Q: What does r2SCAN+rVV10 give for EtOH adsorbed on bare α-Al2O3(1-102) (molecularly adsorbed at 0.82 per nm²)?
A: The Bader charge on the adsorbate (net, positive for electron loss) is -0.06 e and the adsorption-induced vacuum level shift is -0.60 eV.

Task: estimate the r2SCAN result for diffusion of the pair of substitutional B and a vacancy on Si sites along the Σ3 (111)[1-10] symmetric tilt grain boundary in fluorite NiSi2 (remark: not checked against measurements).
Answer: energy of the defect at the boundary minus that of the same defect in bulk NiSi₂ 1.02 eV